DFT results

compound, space group, case, theory, remark, result
HCl attack on a Hf(OH)₂F-OHf(OH)₃ cluster representing HfO₂ with Hf–O bond rupture in aqueous medium, -, "extra explicit H2O: 3, etchant: 1 mol/L, preassociated, pathway: metal binds incoming ligand first", LC-ωPBE-D3(BJ)/SMD//B3LYP-D4, "this method missed its lab check; the metal has fewer neighbors than in many solids, so may react far more easily than its film; the metal may hold too few waters; ωB97M-V's barriers on metals are below measured ones; forms with a further bridge, which can be much lower, were left out", "Δ‡G at 25 °C (greatest increase from the reactants or any preceding local minimum) 56.5 kJ mol⁻¹; log₁₀(k_TST/s⁻¹) per bond (25 °C, [preassociated etchant] = 1 M) 2.9"
unsupported (111) nanosheet comprising 8 cationic layers of orthorhombic Pca21-HfO₂, -, "P ∥ c, F⁻(ads) on the P+ face and substitutional F_O on the P− face, 1 of each per 45 Å² cell", r2SCAN+rVV10, not checked against measurements, average bond length d_avg in cation layer 7 counted from the face on the positive side of the polarization 2.130 Å; average bond length d_avg in cation layer 8 counted from the face on the positive side of the polarization 2.105 Å
gas-phase reaction Ru(C2H5)Cp(CO)2 + B(OH)(OSiH3)2 → Ru(OB(OSiH3)2)Cp(CO)2 + C2H6, -, second reactant: a molecular model of boron's hydroxyl; surface modeled: silica, r2SCAN-D4//ωB97X-D3(BJ), not checked against measurements, H(TS) − ΣH(isolated starting reactants) at 298 K for step 1 of 2 on the singlet path 138.0 kJ mol⁻¹
gaseous CoOF, -, name: fluorooxocobalt, binary-encounter-Bethe (BEB) theory on Hartree-Fock orbitals with an ωB97M-V threshold, not checked against measurements; its ionization threshold is unsure; Hartree-Fock's electronic state may differ from DFT's, electron-impact TICS at 100 eV 4.99 Å²; electron-impact TICS at 200 eV 4.74 Å²; electron-impact TICS at 500 eV 3.28 Å²; electron-impact TICS at 1000 eV 2.14 Å²
gaseous SnF4(SMe2), -, name: (dimethyl sulfide)tetrafluorotin, ωB97X-D3(BJ), -, length of the shortest bond between central Sn and ligand F 1.896 Å; longest center-to-ligand Sn–F distance 1.914 Å; Sn-S internuclear distance 2.579 Å; smallest ∠(F–Sn–F) 97 degrees; widest angle at tin between two Sn–F bonds 125 degrees; θ_min(F–Sn–S) 81 degrees
Al/Co-terminated CoAl(110) with adsorbed AlHI, -, -, rev-vdW-DF2, "this method missed its lab check; some starts fell apart, so it may be short-lived", formation energy relative to Al(s) and HI(g) -3.15 eV
"In-Ga-Zn oxide (amorphous, 1:3:2 metal atomic ratio)", -, nearest metal to an H on metal at an O vacancy holding one H (charge +1), HSE06 ΔSCF on r2SCAN geometries, not checked against measurements; a learned potential made the glass, 1-sigma scatter of the Ga 2p core-electron binding energy shift (ΔCEBE) across 14 sites where the atom concerned is gallium 0.29 eV
appearance of Cr⁺ from gas-phase CrS under electron impact (co-products: S + 2 e⁻), -, -, PBE0-D3(BJ)//ωB97X-D3(BJ), not checked against measurements, 0 K thermochemical limit for the reaction 10.15 eV
free pair of neutral helium and iron atoms, -, "lowest state identified, negative values mean the iron end is negative", scalar-relativistic r2SCAN, -, net electric dipole at a pair distance of 0.6 Å 2.13 D; net electric dipole at a pair distance of 0.7 Å 1.97 D; net electric dipole at a pair distance of 0.8 Å 1.63 D; net electric dipole at a pair distance of 0.9 Å 1.11 D; net electric dipole at a pair distance of 1 Å 0.42 D; net electric dipole at a pair distance of 1.1 Å -0.33 D
B2 CaCd, Pm-3m, r2SCAN structure, r2SCAN + SOC + Boltzmann transport with a constant mean free path, the same calculation in r2SCAN missed its lab check, apparent carrier concentration from the magnitude of the mean Hall coefficient at 295 K 14.2 ×10²² cm⁻³; Hall mobility per nm of mean free path at 295 K 0.407 cm²/(V s)
the gas-phase dissociative electron attachment e⁻ + SeF2 → SeF⁻ + F, -, -, PBE0-D3(BJ)//ωB97X-D3(BJ), not checked against measurements, 0 K thermochemical limit for the reaction 1.30 eV
"Si(111), with one H on each top Si atom", -, "etch step (*Si)3SiBr + Br2(g) → (*Si)2SiBr2 + *SiBr (Br2 breaking the Si-Si back bond), 1.15 nm² cell", RPBE//r2SCAN+rVV10, not checked against measurements, energy of adsorption before reaction (negative = favourable) 0.08 eV
the gas-phase dissociative ionization e⁻ + Mo(NH2)2 → Mo(NH2)⁺ + NH2 + 2 e⁻, -, -, B2GP-PLYP-D3(BJ)//ωB97X-D3(BJ), not checked against measurements, 0 K thermochemical limit for the reaction 10.39 eV
the reaction AlHI2* → AlHI* + I* on Cu(111), -, -, harmonic transition-state theory on RPBE//rev-vdW-DF2, -, lg(k_fwd/s⁻¹) at 200 °C 11.6; lg(k_fwd/s⁻¹) at 300 °C 11.7; lg(k_fwd/s⁻¹) at 400 °C 11.9; log10 of the probability of reaction per surface impingement from the gas at 300 °C 0.0
bare W(110), -, "reaction C6H13S* → C6H12 + SH* at a full inhibitor layer of hexanethiol (bound by HexSH → C6H13S* + ½ H2; 6.1 per nm²), 1.48 nm² cell", r2SCAN+rVV10, the product isn't quite the equation's; the reference surface relaxed to a lower form, length of the new H-S bond in the product 1.38 Å
Ga-Zn-O in the amorphous phase (Ga:Zn at. ratio 2:1), -, "O atom (bonded to 2 Ga and 1 Zn; 3.86 Å from the defect) at interstitial H (charge +1; as a hydroxyl; nearest metals Zn at 2.3 Å, Ga at 2.4 Å, Zn at 2.6 Å, Zn at 2.8 Å and Ga at 3.1 Å)", DFT (r2SCAN), such values missed their lab check; a learned potential made the glass, C_Q(¹⁷O) 4.64 MHz; η (EFG) 0.60
"anatase TiO₂:Al (2 Al replacing Ti, 1 O vacancy, 8-formula-unit cell)", -, "lowest arrangement found, (001) film at 0% biaxial strain, space group P-1", DFT-PBEsol, not checked against measurements; the anatase cell is partly reconstructed, calculated energy band gap 2.77 eV
AlHBr⁺ + H dissociation pathway of isolated AlH₂Br⁺, -, -, ωB97M-V//ωB97X-D3(BJ), not checked against measurements, dissociation energy at 0 K 0.41 eV
amorphous In-Ga-Zn oxide (In:Ga:Zn = 2:2:1), -, "Ga atom (bonded to 6 O at 1.87 to 2.05 Å), defect-free, quenched sample 5", r2SCAN with semicore states, such values missed their lab check; a learned potential made the glass, C_Q(⁷¹Ga) -19.0 MHz
amorphous In2O3, -, "O atom (bonded to 3 In; 2.83 Å from the defect) at an O vacancy (charge +2; the missing O was bonded to 3 In; nearest metals In at 2.4 Å, In at 2.6 Å, In at 2.8 Å, In at 3.8 Å and In at 3.9 Å)", LAK on r2SCAN geometries, such values missed their lab check; a learned potential made the glass, C_Q(¹⁷O) 5.11 MHz
polar orthorhombic (Pca21) Hf0.5Zr0.5O2 with uncompensated vacancies on 1.56% of the O sites, -, "(001) film at -2% biaxial strain, one quasi-random Hf16Zr16O63 cell", r2SCAN+rVV10, -, mean Born effective charge on Hf atoms 5.29 e; mean Born effective charge on Zr atoms 5.22 e; mean Born effective charge on O atoms -2.67 e
"AlN(101̄0) passivated with NH₂ on Al and H on N, one on each top-layer atom", -, "reaction N-AlMe2* + NH3 → N-AlMe(NH2)* + CH4 (co-reactant's ligand exchange; following N-H* + AlMe3 → N-AlMe2* + CH4; the grafted Al is bonded to one N and one NH2 of the surface), cell cross-section 0.93 nm² parallel to the surface", RPBE//r2SCAN+rVV10, not checked against measurements, "ΔE_ads before reaction (negative if bound) 0.02 eV; reaction energy from separated reactants to separated products -0.96 eV; energy of reaction from isolated reactants to isolated products, at the best site identified -1.06 eV; energy change from separated reactants to products still adsorbed on the surface -0.82 eV; desorption energy of the gaseous product -0.14 eV"
gas-phase dissociative ionization e⁻ + InCl2(dmae) → InCl2 + dmae⁺ (rearranged) + 2 e⁻, -, dmae: 2-dimethylaminoethoxo, PBE0-D3(BJ)//ωB97X-D3(BJ), not checked against measurements, 0 K thermochemical limit for the reaction 8.75 eV
dissociation of adsorbed Ir(C₂H₅)Cl₂ into adsorbed Ir(C₂H₄)Cl₂ and H on Ir(111), -, -, optB88-vdW//rev-vdW-DF2, the same calculation in rev-vdW-DF2 missed its lab check; further bonds break past the saddle, "ETS − EIS, with the adsorbed reactant as initial state 0.08 eV"